Computed values

| Crystal | Symmetry | Case | Method | Remark | Surface energy per unit area [J m-2] |
|---|---|---|---|---|---|
| (201) Au2Lu2Sn surface | P4/mbm | - | r²SCAN | - | 1.09 |
| NbNi12Ga3 | P4/mmm | (112) surface | r²SCAN | - | 2.30 |
| (111) β-NOTa surface | - | - | r²SCAN | - | 1.57 |
| (11-2) In8O28Si7Ti surface | Cm | - | r²SCAN | - | 1.28 |
| (0001) BaGe2Li2Mg2 surface | R-3m | - | r2SCAN+rVV10 | - | 0.85 |
| (10-11) Ge6Mn6Tb surface | P6/mmm | - | RPBE | - | 1.32 |
| (100) ordered Mg0.4Cd0.2Zn0.4Se surface | I-4m2 | - | r2SCAN+rVV10 | - | 0.56 |
| (210) FeB-type GeZr surface | - | - | r2SCAN+rVV10 | - | 1.44 |
| Mn3CoRu9 | P1 | (010) surface | r²SCAN | - | 2.40 |
| (001) ordered HgTe0.75S0.25 surface | I-42m | - | r²SCAN | - | 0.13 |
| (10-14) Bi4GeTe7 surface | P-3m1 | - | r2SCAN+rVV10 | - | 0.41 |
| (100) α-GeSe surface | - | - | r2SCAN+rVV10 | - | 0.25 |
| Sn5Se7 | C2/m | (20-1) surface | r2SCAN+rVV10 | - | 0.29 |
| (100) CaLa4N4 surface | I4/m | - | PBEsol | - | 0.75 |
| (11-20) B3Pd7 surface | P63mc | - | PBEsol | - | 1.84 |
| LiB6 | Pm-3m | (100) surface | r²SCAN | perhaps lowered by a distortion | 1.30 |